First-principles data

compound  case  method  remark  log10(kf/s⁻¹) at 200 °C  log10(kf/s⁻¹) at 300 °C  log10(kf/s⁻¹) at 400 °C
reaction Cu(hfac)(vtms)* → Cu(vtms)* + hfac* on Al-terminated θ-CuAl2(001) precovered with 21.9 Cu per nm²  1.83 nm² cell, hfac: hexafluoroacetylacetonate, vtms: vinyltrimethylsilane, SiC5H12  harmonic transition-state theory on RPBE//rev-vdW-DF2  the surface itself rearranges; the layer rearranges into a lower form than its reference; it may split as it lands; the saddle has no imaginary mode on a rigid slab; counts from the reactant's rearranged layer; the layer is metastable; may be too fast, as any rise to the separated fragments isn't counted; the reactant is unbound in this method, so this means little  12.8  12.7  12.7